GGA-PBEsol run on ZnCd5Se3TeS2 (space group Pm) finished: theoretical Eg = 0.30 eV
r²SCAN run on ScFe4As2(100) surface (space group P42/mnm, no. 136), 6.9-Å-thick slab finished: DOS near EF (about ±0.2 eV) = 0.523 states/eV per atom, spin polarization ratio near the Fermi energy = -29.98 %, maximum atom-resolved spin moment = 3.036 μ_B
PBEsol+U run on SrZnBiSb (space group I4/mmm), (100) surface, 11.2 Å film (remark: doubtful: it includes the strain energy of another functional's geometry) finished: surface energy σ = 0.66 J m-2
HISS run on Ni5GeAs2 (space group Immm), (001) surface, 11.2 Å film finished: theoretical Eg = 0.00 eV
PET-MAD-S 1.6 (machine-learned potential) run on Hf3TiV6Mo4 (space group Cm, no. 8) finished: GH = 31.80 GPa, modulus of elasticity (Hill average) = 89.18 GPa, max. Γ phonon freq. (computed cell) = 254.3 cm^-1, energy relative to the composition-weighted average of Ti2V3Mo2 and Hf2V3Mo2 in their R-3m forms = 3.078 meV atom⁻¹, Poisson's ratio νH in the Hill approximation = 0.402, longitudinal wave speed cL in a polycrystal = 4.531 km s⁻¹
GGA-PBEsol run on LuPt5As (space group P4/mmm, no. 123) finished: V/N = 16.4 Å³/atom
r2SCAN+rVV10 run on FePd3Au (space group C2/c, no. 15) finished: DOS near EF (about ±0.4 eV) = 0.633 states/eV per atom, spin polarization ratio near the Fermi energy = -48.42 %, maximum atom-resolved spin moment = 3.555 μ_B
r2SCAN+D3(BJ)-ATM+SOC run on Nb3S4 (space group P-3m1, no. 164), free-standing 2D crystal, thickness of 2 layers finished: theoretical Eg = 0.00 eV; vs measured: bulk Nb3S4 (P63/m): band gap = 0 eV (a metal, no gap)
r2SCAN+D3(BJ)-ATM run on wurtzite carborundum, iridium-for-silicon substitution, 6.25% Ir doping finished: net magnetic moment of the simulation cell (spin only) = 1 μ_B, maximum atom-resolved spin moment = 0.280 μ_B
HSE run on SrMg6Al2 (space group P4/mmm, no. 123), neutral magnesium vacancy (site 2 of 3), 72-atom simulation cell, with respect to the elemental phases (remark: doubtful: it includes the strain energy of another functional's geometry) finished: formation enthalpy = 0.84 eV
r²SCAN run on diaboleite (H4Pb2CuO4Cl2), bromine-for-chlorine substitution (1-fold site), 1-in-4 replacement finished: substitution energy = 0.37 eV
HSE run on CaNiO3 (space group I4/mcm), (100) surface, 10.1 Å film finished: theoretical Eg = 0.00 eV
MACE-MPA-0 (machine-learned potential) run on Y3Se2S2 (space group C2/m, no. 12) finished: GH = 31.38 GPa, modulus of elasticity (Hill average) = 77.27 GPa, Poisson's ratio νH in the Hill approximation = 0.231, longitudinal wave speed cL in a polycrystal = 4.474 km s⁻¹, S-wave velocity of the polycrystalline material = 2.645 km s⁻¹, θD^el = 295.0 K
optB88-vdW run on Pd2Ni(100) surface (space group I4/mmm, no. 139), 5.4-Å-thick slab finished: workfunction = 4.93 eV
B3PW91 run on Cd3ZnSTeSe2 (space group Amm2, no. 38) finished: V/N = 28.2 Å³/atom
r2SCAN+rVV10 run on trimanganese silicide (Mn3Si) (space group Fm-3m, no. 225), bismuth-for-silicon substitution, 25% Bi doping (remark: doubtful: the cells may be in different spin or electronic states, so their differences needn't come from the stated change) finished: DOS near EF (about ±0.4 eV) = 0.657 states/eV per atom, spin polarization ratio near the Fermi energy = -22.90 %, net magnetic moment of the simulation cell (spin only) = 35.2 μ_B, maximum atom-resolved spin moment = 3.327 μ_B
r²SCAN run on Ti3Au2In (space group P4/mmm) finished: a = 2.954 Å, unit-cell parameter c = 12.20 Å
r²SCAN run on GdAgCu4 (space group F-43m), neutral H interstitial, 24-atom cell (remark: doubtful: the result may have an error that comes from the set-up or the analysis) finished: maximum atom-resolved spin moment = 7.113 μ_B
r²SCAN run on FeCo4Al5 (space group P4/mmm, no. 123), neutral cobalt vacancy (site 1 of 2), 40-atom simulation cell, with respect to the elemental phases (remark: doubtful) finished: formation enthalpy = 1.10 eV
PET-OMAD-S (machine-learned potential) run on MgSc2Ir (space group P4/mmm) (remark: doubtful: it relaxed to a cell whose proportions differ from the given one's by over 8%) finished: GH = 27.62 GPa, modulus of elasticity (Hill average) = 72.33 GPa, C11 = 112.6 GPa, C12 = 53.94 GPa, C13 = 60.72 GPa, C33 = 57.03 GPa
r²SCAN run on L10 NiFe, tungsten-for-iron substitution, 1-in-16 replacement finished: DOS near EF (about ±0.4 eV) = 0.602 states/eV per atom, spin polarization ratio near the Fermi energy = -45.38 %, net magnetic moment of the simulation cell (spin only) = 51.41 μ_B, maximum atom-resolved spin moment = 3.052 μ_B
AM05 run on Zr2S3 (space group R-3), Sc substituting for Zr (site 2 of 3), 1 in 16 finished: DOS near EF (about ±0.4 eV) = 0.445 states/eV per atom
HSE run on AgAuS2(010) surface (space group C2/m, no. 12), 7.2-Å-thick slab finished: theoretical Eg = 0.00 eV
MACE-MPA-0 (machine-learned potential) run on scandium sesquitelluride (Sc2Te3) (space group P-1, no. 2), antimony-for-tellurium substitution (4-fold site), 1-in-18 replacement finished: substitution energy = 1.53 eV